Calculated properties

TiAl2 (space group Pmmn), (010) surface, 7.5 Å film by PET-MAD-S 1.6 (machine-learned potential) => surface energy per unit area 1.65 J m-2
RuNi2Ga3 (space group P4/mmm), (110) surface, 8.5 Å film by r2SCAN+rVV10 => surface energy per unit area 1.64 J m-2
RbTlI2 (space group R-3m), (10-10) surface, 8.7 Å film by r2SCAN+SOC (remark: doubtful: it includes the strain energy of another functional's geometry) => surface energy per unit area 0.19 J m-2
Ti2Ru3Sb2 (space group R3m), (11-20) surface, 8.7 Å film by r2SCAN+SOC (remark: doubtful: it includes the strain energy of another functional's geometry) => surface energy per unit area 1.80 J m-2
(001) orthorhombic Fe6Pt5Ni surface (space group Immm, orthorhombic), film thickness 11.2 Å by DFT-PBEsol => surface energy per unit area 2.47 J m-2
(110) tetragonal HfZr4Zn surface (space group P4/mmm, tetragonal), film thickness 4.4 Å by DFT-PBEsol => surface energy per unit area 1.59 J m-2
(010) orthorhombic Sr2GdO4 surface (space group Pbam, orthorhombic), film thickness 5.0 Å by hybrid DFT (HSE06) (remark: doubtful: it includes the strain energy of another functional's geometry) => surface energy per unit area 0.92 J m-2
(001) cubic NiSbTe surface (space group P213, cubic), film thickness 9.4 Å by MS-PBEl (remark: doubtful: it includes the strain energy of another functional's geometry) => surface energy per unit area 0.46 J m-2
(010) orthorhombic Cs3NaTe4 surface (space group Immm, orthorhombic), film thickness 12.9 Å by MACE-MPA-0 (machine-learned potential) => surface energy per unit area 0.25 J m-2
TiFe2Al5 (space group I4/mmm), (100) surface, 9.8 Å film by hybrid DFT (HSE06) (remark: doubtful: it includes the strain energy of another functional's geometry) => surface energy per unit area 1.66 J m-2
(001) tetragonal K4InBr5 surface (space group I4/m, tetragonal), film thickness 13.1 Å by MACE-MPA-0 (machine-learned potential) => surface energy per unit area 0.09 J m-2
(11-20) rhombohedral CdZn4S2Se3 surface (space group R3m, rhombohedral), film thickness 7.9 Å by DFT-PBEsol => surface energy per unit area 0.40 J m-2